Calculated properties

When the etch step (*O)2Si(CH3)2 + HF(g) + NH3(g) → (*O)SiF(CH3)2 + *OH + NH3(g) (HF breaking the Si-O back bond, with NH3 as the proton's relay) on a-SiO2 with Si-CH3 species at an areal density of 4.1 nm⁻² (cleavage of the 1.64 Å bond of the Si initially coordinated by O at 1.64 and 1.65 Å and C at 1.84 and 1.85 Å, cell area 1.45 nm²) is calculated with rev-vdW-DF2//r2SCAN+rVV10 (remark: not checked against measurements; may include the release of crowding strain; one patch of a glass that a learned potential made; one site of one small amorphous model), the energy of the separated products relative to the separated reactants is -0.42 eV and the relative energy of the adsorbed product state (separated reactants = 0) is -1.07 eV.
When an O atom (bonded to 1 Ga and 3 Zn; 3.34 Å from the defect) at interstitial H (charge -1; as H on metal; nearest metals Zn at 1.6 Å, Zn at 1.7 Å, Zn at 2.8 Å, Zn at 3.1 Å and Zn at 3.2 Å) in a-GaZnO (Ga:Zn = 1:5) is calculated with r2SCAN meta-GGA (remark: such values missed their lab check; a learned potential made the glass; usually not the lowest form at this charge; includes a lasting rearrangement of the glass; the sign means little, as η is near 1), the C_Q (e²qQ/h) of ¹⁷O is 2.89 MHz and the electric field gradient asymmetry parameter is 0.97.
When one HF molecule in amorphous SiO_x network with stoichiometry x = 1.5 (represented by Si44O66) is calculated with PBE0-D3(BJ) on r2SCAN+rVV10 geometries (remark: not checked against measurements; the glass is a bond-switching model; in some cells a lower path may be missing), the median of E_TS − E_gas for permeation over 5 cells (TS: highest point of the easiest path through the glass, gas: free-gas reference state) is 0.21 eV and the 5-cell median of the bottleneck energy on the easiest diffusion path through the glass, relative to the most stable site is 0.68 eV.
We ran rev-vdW-DF2 on Al(EtCp)Cl2 adsorbed on Al-terminated NiAl(100) (remark: an adsorbate's ring lies on the surface, and has nearly left its metal) and found that its zero-point energy change on adsorption (ΔZPE) is -0.08 eV, its net charge of the adsorbed species by Bader analysis is -2.74 e, its work function change upon adsorption at one adsorbate per 1.49 nm² is -0.02 eV and its harmonic ν_max of the adsorbate is 3072 cm-1.
We ran r2SCAN+rVV10 on atomic N adsorbed on bare Si(111), with adatoms and rest atoms (2×2) (θ = 0.65 nm⁻²) and found that its E_def,surf is 0.51 eV, its interaction energy between the distorted adsorbate and distorted surface is -5.69 eV, its ΔE_c,nl on adsorption (nonlocal dispersion term) is -0.05 eV, its ΔE_ZPE on adsorption is 0.10 eV and its highest-frequency harmonic mode of the adsorbate is 962 cm-1.
We ran harmonic transition-state theory on rev-vdW-DF2 on the reaction CHOH* → HCO* + H* on Rh(100) (remark: this method missed its lab check on barriers; further bonds break past the saddle) and found that its 200 °C forward rate constant, log10(k/s⁻¹) is 9.4, its 300 °C forward rate constant, log10(k/s⁻¹) is 10.1, its 400 °C forward rate constant, log10(k/s⁻¹) is 10.5 and its lg(k_rev/s⁻¹) at 300 °C, site-normalised, unit coverages is 3.3.
When C on O's site next to Cl on O's site in monoclinic ZrO2 (P21/c) (charge -2, spin 1/2, on the O site with 4 Zr at a mean 2.21 Å and the O site with 3 Zr at a mean 2.09 Å, about C1 symmetry, nucleus: Zr with 7 O at 2.06 to 2.28 Å, 3.11 Å from the atom with the most spin) is calculated with r2SCAN on HSE06 geometries (remark: hardly checked against measurements for such a metal; much of the isotropic part may be the PAW potential's error; the isotropic part is numerically unsure by about 3 MHz; the orbital term is left out, and may be large; the isotropic part lacks core polarization; in a test radical the isotropic part was over 25% off the all-electron value), the isotropic ⁹¹Zr HFCC is 29.0 MHz.
We ran ωB97X-D3(BJ) on gaseous Sc(CH3NCH2)(N(CH3)2)2 and found that its electric dipole magnitude is 0.98 D.
When the decomposition of SiBr3* into SiBr2* and Br* over the Mo/Si-terminated (110) facet of MoSi2 in its tetragonal phase is calculated with harmonic transition-state theory on r2SCAN+rVV10//rev-vdW-DF2 (remark: the same calculation in rev-vdW-DF2 missed its lab check on barriers), the 200 °C forward rate constant, log10(k/s⁻¹) is 10.9, the 300 °C forward rate constant, log10(k/s⁻¹) is 11.1, the 400 °C forward rate constant, log10(k/s⁻¹) is 11.3 and the lg(k_rev/s⁻¹) at 300 °C, site-normalised, unit coverages is 7.6.
When Ti incorporated on the Si sublattice in ZrSiO4 (I41/amd) is calculated with HSE06 hybrid DFT (remark: this method missed its lab check on levels), the free-to-bound emission linewidth at 300 K (hole capture in charge state -1) is 0.79 eV.
When an O atom (bonded to 1 In and 3 Zn; 3.10 Å from the defect) at interstitial H (charge -1; as H on metal; nearest metals Zn at 1.6 Å, In at 2.0 Å, Zn at 2.4 Å, Zn at 2.6 Å and Zn at 3.2 Å) in amorphous In-Ga-Zn-O (In:Ga:Zn = 5:1:6) is calculated with r2SCAN meta-GGA (remark: such values missed their lab check; a learned potential made the glass; usually not the lowest form at this charge; includes a lasting rearrangement of the glass), the C_Q (e²qQ/h) of ¹⁷O is -4.50 MHz and the electric field gradient asymmetry parameter is 0.66.
We ran harmonic transition-state theory on optB88-vdW//rev-vdW-DF2 on the reaction Ru(CH2CHCHCH2)(PhEt)* → Ru(CH2CHCHCH2)* + PhEt* on Ru(10-15) precovered with 5.9 CO per nm² (1.69 nm² cell, PhEt: ethylbenzene) (remark: the same calculation in rev-vdW-DF2 missed its lab check on clean surfaces' barriers; an adsorbed state may be short-lived; the saddle is mainly another motion than the bond's breaking; may be too fast, as any rise to the separated fragments isn't counted) and found that its 200 °C forward rate constant, log10(k/s⁻¹) is 12.3, its 300 °C forward rate constant, log10(k/s⁻¹) is 12.2 and its 400 °C forward rate constant, log10(k/s⁻¹) is 12.2.
We ran r2SCAN on r2SCAN+rVV10 geometries on a surface Al atom (bonded to 3 O, and to O of the adsorbate; 0.3 Å above the adsorbate-free surface's top heavy atom; one of 3 alike) beside intact adsorbed Ti(OMe)4 on bare α-Al2O3(0001) (coverage 0.73 per nm²) and found that its Al Bader charge (ground state) is 2.48 e, its Bader charge on Al in the core-hole state, including the charge of the hole is 2.96 e and its max–min spread in initial-state Al 2p3/2 chemical shifts among like atoms is 0.08 eV.
When the gas-phase dissociative ionization e⁻ + CrO2H(NMe2) → CrO2H + NMe2⁺ (rearranged) + 2 e⁻ is calculated with PBE0-D3(BJ)//ωB97X-D3(BJ) (remark: not checked against measurements; the double hybrid and the other functionals disagree), the 0 K thermochemical threshold energy is 9.02 eV.
When a random distribution of Sb on the Mo sublattice of Mo (Im-3m) (N_defects/N_sites = 12.0/100) is calculated with LDA on PBEsol geometries, the electronic density of states at the Fermi energy, N(E_F) is 0.59 states/(eV atom).
When a surface O atom (bonded to Hf, and to Zr of the adsorbate; level with the adsorbate-free surface's top heavy atom) beside the adsorbed product of the step O-H* + ZrCl4 → O-ZrCl3* + HCl on amorphous HfO2 with a surface OH density of 6.7 nm⁻² (θ = 0.84 nm⁻²) is calculated with r2SCAN on r2SCAN+rVV10 geometries (remark: one small patch, and a learned potential made the glass; the product may have lower forms), the O Bader charge (ground state) is -1.19 e and the Bader charge on O in the core-hole state, including the charge of the hole is -0.73 e.
When a Si vacancy with added 3 H near the interface of SiO2 on 4H-SiC(11-20) (depth 2.3 Å in 4H-SiC, interface 1) is calculated with HISS (remark: one site in one model; not checked against measurements), the binding energy (positive if bound) relative to 3 free H atoms (Fermi level at the CBM of 4H-SiC) is 11.71 eV.
We ran HSE06 on r2SCAN geometries on a Ga atom (bonded to 4 O; 3.90 Å from the defect) at an O vacancy with one H 2.2 Å away (charge -1; as H on metal; the missing O was bonded to 2 Ga and 1 Zn; the metals nearest to the vacant site are Ga at 1.2 Å, Zn at 1.9 Å, Ga at 2.4 Å, Ga at 2.7 Å and Zn at 3.1 Å) in a-GaZnO (Ga:Zn = 2:1) (remark: such values missed their lab check; a learned potential made the glass; metals trap two of the electrons) and found that its ⁷¹Ga C_Q is 27.6 MHz.
When Sr incorporated on the Al sublattice in wurtzite AlN (charge +1, spin 1, about Cs symmetry, nucleus: N with 4 Al at 1.86 to 1.91 Å, 2.77 Å from the atom with the most spin, mean of 2 alike) is calculated with PBEsol on HSE06 geometries, the isotropic hyperfine parameter A_iso of ¹⁴N is 1.26 MHz, the dipolar hyperfine coupling T of ¹⁴N (A∥ = A_iso + 2T) is 1.77 MHz, the e²Qq/h (¹⁴N) is -0.08 MHz and the net spin within the atom's Voronoi cell is 0.067 electrons.
We ran RPBE//rev-vdW-DF2 on the reaction AlH(dmap)* → AlH* + dmap* on Al/Cu-terminated θ-CuAl2(101) (dmap: 1-dimethylamino-2-propoxide) (remark: this method puts whole depositions too far uphill) and found that its energy change of the surface reaction, each species adsorbed on its own is 0.69 eV.
When In on Pb's site in rock-salt PbSe (Fm-3m) (with the pure elements as reservoirs) is calculated with HSE06 hybrid DFT (remark: not checked against measurements), the formation energy (E_F = E_g/2) is 0.26 eV, the lowest-formation-energy charge state at midgap is 1 e, the E_form at the VBM (q = +1) is -0.10 eV and the E_form at the VBM (q = -1) is 1.02 eV.
When an N atom (in C6H17N2OZr; bonded to 2 C and Zr; one of 2 alike) of the adsorbed product of the step O-Zr(NEtMe)3* + H2O → O-Zr(NEtMe)2(OH)* + HNEtMe (earlier: Zr(NEtMe)4 binds at O-H and loses NEtMe as HNEtMe) on hydroxylated hexagonal La2O3(0001), with 10.0 OH per nm² (coverage 0.83 per nm²) is calculated with r2SCAN on r2SCAN+rVV10 geometries (remark: one of several forms of this termination; the surface is metastable, as it has a lower form; the product may have lower forms; a little less sure, as it converged slowly), the Bader charge on N in the core-hole state, including the charge of the hole is -1.21 e and the increase in the adsorbate's Bader electron population with the core hole (an overestimate of the charge transfer) is 0.19.
We ran r2SCAN meta-GGA on a Zn atom (bonded to 4 O; 3.76 Å from the defect) at an O vacancy holding one H (charge -1; as H on metal; the missing O was bonded to 1 In and 3 Zn; nearest metals Zn at 1.8 Å, Zn at 2.0 Å, Zn at 2.2 Å, In at 2.7 Å and Zn at 3.0 Å) in a-InZnO (In:Zn = 1:5) (remark: not checked against measurements; a learned potential made the glass; it may ionize in a larger cell; metals trap two of the electrons, and in HSE06 such forms are almost never as stable as charge +1; includes a lasting rearrangement of the glass; without the cell's charged background, about 0.2 eV higher per unit of positive charge; with the core hole its sign may differ) and found that its initial-state Zn 1s core-level binding energy shift relative to the Zn average in the defect-free film is 0.36 eV and its initial-state contribution to the Zn 1s binding energy shift, referenced to the same atom with no defect present is 0.25 eV.
When Ru incorporated on the Ti sublattice in tetragonal SrTiO3 (charge 0, spin 1, about C1 symmetry, nucleus: O with 1 Ti at 1.89 Å, 1 Ru at 2.00 Å and 3 Sr at 2.68 to 2.78 Å, 2.0 Å from the atom with the most spin) is calculated with PBEsol on HSE06 geometries (remark: some of the distortion may be the host's own), the isotropic part of the ¹⁷O hyperfine tensor is 0.32 MHz, the A_dip(¹⁷O) (A∥ = A_iso + 2A_dip) is -2.73 MHz, the ¹⁷O C_Q is -3.37 MHz and the net spin within the atom's Voronoi cell is 0.040 electrons.
When α-Ga2O3 (R-3c) with Zr on 3.12% of the Ga sites (1.3×10²¹ cm⁻³) (periodic array of neutral dopants, at the undoped r2SCAN lattice, no spin-orbit coupling) is calculated with r2SCAN meta-GGA (remark: not checked against measurements), the mean E − E_VBM of the Zr d level in the CB is 5.53 eV, the Zr d-band minimum in the conduction band (relative to E_V) is 5.41 eV, the Zr d-level top in the CB (relative to VBM) is 5.70 eV, the occupancy of the Zr d level in the conduction band is 0.0 % and the Zr contribution to the Zr d-derived level in the conduction band is 68 %.
When the gas-phase ligand exchange TiH2F2 + BH3 → TiH3F + BH2F is calculated with PW6B95-D3(BJ)//ωB97X-D3(BJ) (remark: not checked against measurements), the 298 K reaction enthalpy is 79.9 kJ/mol.
We ran PBEsol on HSE06 geometries on a Ti–Al defect pair (Ti_Hf–Al_Zr) in HfZrO4 (Pc) (polar orthorhombic phase, Hf and Zr in alternate (001) planes, charge -2, spin 1/2, about C1 symmetry, nucleus: Zr with 7 O at 2.05 to 2.23 Å, 3.4 Å from the atom with the most spin) (remark: hardly checked against measurements for such a metal; the isotropic part is numerically unsure by about 3 MHz; the isotropic part lacks core polarization) and found that its isotropic ⁹¹Zr HFCC is -7.26 MHz.
When a C atom (bonded to 3 H and O) of intact adsorbed MeOH on fluorinated rutile TiO2(110) with terminal and bridging F coverages of 5.2 and 5.2 nm⁻² (θ = 0.87 nm⁻²) is calculated with PBEsol ΔSCF on r2SCAN+rVV10 geometries (remark: not checked against measurements; one of several forms of this termination; the surface is metastable, as it has a lower form), the C 1s ΔBE vs. C bonded to 3 H and O in MeOH gas is 0.31 eV.
When Sr on Li's site in ferroelectric LiTaO3 (R3c) is calculated with r2SCAN meta-GGA, the unpaired electron number in the q = +1 state is 0.0 and the unpaired electron number in the q = 0 state is 1.
When W incorporated on the Ga sublattice in ZB GaAs (charge +1, spin 1, about Td symmetry, nucleus: As with 4 Ga at 2.45 to 2.46 Å, 4.72 Å from the atom with the most spin, mean of 12 alike) is calculated with HSE06 hybrid DFT (remark: the isotropic part lacks core polarization; in a test radical the isotropic part was over 25% off the all-electron value), the A_iso(⁷⁵As) is 2.20 MHz and the b(⁷⁵As) (anisotropic hf term, A∥ = a + 2b) is 0.39 MHz.
When an O atom (bonded to 4 Zn; 2.66 Å from the defect) at interstitial H (charge -1; as a hydroxyl; nearest metals Zn at 2.3 Å, Zn at 2.4 Å, Zn at 2.5 Å, Zn at 2.5 Å and Zn at 2.5 Å) in a-InZnO (In:Zn = 1:3) is calculated with r2SCAN meta-GGA (remark: not checked against measurements; a learned potential made the glass; it may ionize in a larger cell; metals trap two of the electrons, and in HSE06 such forms are almost never as stable as charge +1; without the cell's charged background, about 0.2 eV higher per unit of positive charge; with the core hole its sign may differ), the initial-state O 1s core-level binding energy shift relative to the O average in the defect-free film is -0.03 eV and the initial-state contribution to the O 1s binding energy shift, referenced to the same atom with no defect present is -0.05 eV.
When a stepped Ag(100) surface with a single Zn adatom at a close-packed step is calculated with GGA-PBEsol (remark: the same calculation in r2SCAN+rVV10 missed its lab check on barriers), the upper-terrace diffusion barrier (hopping) is 0.433 eV, the edge-diffusion activation barrier at the lower step edge (hop mechanism) is 0.354 eV, the step-descent barrier by hopping, from the upper step edge is 0.487 eV, the Schwoebel barrier for hopping over the step edge (descent saddle less terrace saddle) is 0.134 eV, the exchange barrier for interlayer transport down the step, measured from the upper-edge site is 0.439 eV and the additional step-edge barrier for exchange descent, taken as descent saddle energy minus terrace saddle energy is 0.087 eV.